diamond (C), interstitial boron, ground-state configuration in each charge state by DD-r²SCAN -> lowest principal value of the elastic dipole (positive if it expands the crystal) (charge +1, Fermi level at the valence band top) 17.2 eV, middle principal value of the elastic dipole (positive if it expands the crystal) (charge +1, Fermi level at the valence band top) 27.6 eV, highest principal value of the elastic dipole (positive if it expands the crystal) (charge +1, Fermi level at the valence band top) 51.9 eV
corundum (Al2O3), aluminum-site chromium, ground-state configuration in each charge state by r²SCAN (remark: the supercell may bias an open shell's anisotropy; not checked against measurements) -> lowest principal value of the elastic dipole (positive if it expands the crystal) (charge 0) 4.7 eV, middle principal value of the elastic dipole (positive if it expands the crystal) (charge 0) 5.3 eV, highest principal value of the elastic dipole (positive if it expands the crystal) (charge 0) 5.3 eV
3C-SiC (space group F-43m), pair made of carbon-site boron and interstitial hydrogen, ground-state configuration in each charge state by DD-r²SCAN (remark: not checked against measurements) -> lowest principal value of the elastic dipole (positive if it expands the crystal) (charge +1, Fermi level at the valence band top) 4.0 eV, middle principal value of the elastic dipole (positive if it expands the crystal) (charge +1, Fermi level at the valence band top) 8.5 eV, highest principal value of the elastic dipole (positive if it expands the crystal) (charge +1, Fermi level at the valence band top) 14.4 eV
Si, pair made of carbon on a lattice site and interstitial oxygen, ground-state configuration in each charge state by HSE06 -> lowest principal value of the elastic dipole (positive if it expands the crystal) (charge 0) -13.8 eV, middle principal value of the elastic dipole (positive if it expands the crystal) (charge 0) -12.8 eV, highest principal value of the elastic dipole (positive if it expands the crystal) (charge 0) 0.8 eV
cubic Y2O3 (space group Ia-3), F on O's site next to N on O's site, in its lowest form at each charge by DD-r²SCAN (remark: the supercell may bias an open shell's anisotropy; not checked against measurements) -> lowest principal value of the elastic dipole (positive if it expands the crystal) (charge +1, Fermi level at the valence band top) 1.9 eV, middle principal value of the elastic dipole (positive if it expands the crystal) (charge +1, Fermi level at the valence band top) 3.8 eV, highest principal value of the elastic dipole (positive if it expands the crystal) (charge +1, Fermi level at the valence band top) 5.9 eV
α-quartz SiO2 (space group P3221), interstitial Ge, in the lowest form on its migration path by HSE06 (remark: not checked against measurements) -> lowest principal value of the elastic dipole (positive if it expands the crystal) (charge +2, Fermi level at the valence band top) -1.7 eV, middle principal value of the elastic dipole (positive if it expands the crystal) (charge +2, Fermi level at the valence band top) 1.1 eV, highest principal value of the elastic dipole (positive if it expands the crystal) (charge +2, Fermi level at the valence band top) 6.8 eV
monoclinic ZrO2 (space group P21/c), interstitial tungsten, most stable configuration on the diffusion path by HSE06 (remark: a rival form or path lies close; not checked against measurements) -> lowest principal value of the elastic dipole (positive if it expands the crystal) (charge +2, Fermi level at the valence band top) 8.9 eV, middle principal value of the elastic dipole (positive if it expands the crystal) (charge +2, Fermi level at the valence band top) 21.1 eV, highest principal value of the elastic dipole (positive if it expands the crystal) (charge +2, Fermi level at the valence band top) 23.0 eV
monoclinic HfO2 (space group P21/c), Tc on Hf's site, in its lowest form at each charge by r²SCAN (remark: the supercell may bias an open shell's anisotropy; not checked against measurements) -> lowest principal value of the elastic dipole (positive if it expands the crystal) (charge +1, Fermi level at the valence band top) -9.6 eV, middle principal value of the elastic dipole (positive if it expands the crystal) (charge +1, Fermi level at the valence band top) -6.9 eV, highest principal value of the elastic dipole (positive if it expands the crystal) (charge +1, Fermi level at the valence band top) -4.9 eV
beta-Ga2O3 (space group C2/m), pair made of oxygen-site chlorine and oxygen-site nitrogen, ground-state configuration in each charge state by HSE06 (remark: not checked against measurements) -> lowest principal value of the elastic dipole (positive if it expands the crystal) (charge 0) 12.8 eV, middle principal value of the elastic dipole (positive if it expands the crystal) (charge 0) 13.1 eV, highest principal value of the elastic dipole (positive if it expands the crystal) (charge 0) 16.7 eV
Ga1 N1, nitrogen-site sulfur, ground-state configuration in each charge state by r²SCAN (remark: not checked against measurements) -> lowest principal value of the elastic dipole (positive if it expands the crystal) (charge +1, Fermi level at the valence band top) 14.3 eV, middle principal value of the elastic dipole (positive if it expands the crystal) (charge +1, Fermi level at the valence band top) 16.7 eV, highest principal value of the elastic dipole (positive if it expands the crystal) (charge +1, Fermi level at the valence band top) 16.7 eV
β-Si3N4 (space group P63/m), C on N's site next to a vacancy of N, in its lowest form at each charge by HSE06 (remark: not checked against measurements) -> lowest principal value of the elastic dipole (positive if it expands the crystal) (charge +2, Fermi level at the valence band top) 5.6 eV, middle principal value of the elastic dipole (positive if it expands the crystal) (charge +2, Fermi level at the valence band top) 14.3 eV, highest principal value of the elastic dipole (positive if it expands the crystal) (charge +2, Fermi level at the valence band top) 22.4 eV
Al1 N1, interstitial chromium, most stable configuration on the diffusion path by HSE06 (remark: the supercell may bias an open shell's anisotropy; not checked against measurements) -> lowest principal value of the elastic dipole (positive if it expands the crystal) (charge 0) 3.3 eV, middle principal value of the elastic dipole (positive if it expands the crystal) (charge 0) 14.5 eV, highest principal value of the elastic dipole (positive if it expands the crystal) (charge 0) 14.5 eV
α-MoSi2, silicon-site phosphorus by r²SCAN (remark: not checked against measurements) -> lowest principal value of the elastic dipole (positive if it expands the crystal) -3.8 eV, middle principal value of the elastic dipole (positive if it expands the crystal) 0.6 eV, highest principal value of the elastic dipole (positive if it expands the crystal) 0.6 eV
alpha-Ti (space group P63/mmc), palladium on a lattice site by PBEsol (remark: this method missed its lab check) -> lowest principal value of the elastic dipole (positive if it expands the crystal) -2.9 eV, middle principal value of the elastic dipole (positive if it expands the crystal) -2.9 eV, highest principal value of the elastic dipole (positive if it expands the crystal) -2.6 eV
monoclinic Hf1 O4 Zr1 (space group Pc), hafnium-site manganese, ordered phase of the alloy, minimum-energy defect configuration at each q by r²SCAN (remark: the supercell may bias an open shell's anisotropy; not checked against measurements) -> lowest principal value of the elastic dipole (positive if it expands the crystal) (charge 0) -10.3 eV, middle principal value of the elastic dipole (positive if it expands the crystal) (charge 0) -5.1 eV, highest principal value of the elastic dipole (positive if it expands the crystal) (charge 0) 2.8 eV
Si2N2O (space group Cmc21), Co on Si's site, in its lowest form at each charge by HSE06 (remark: the supercell may bias an open shell's anisotropy; not checked against measurements) -> lowest principal value of the elastic dipole (positive if it expands the crystal) (charge 0) 4.2 eV, middle principal value of the elastic dipole (positive if it expands the crystal) (charge 0) 6.8 eV, highest principal value of the elastic dipole (positive if it expands the crystal) (charge 0) 7.5 eV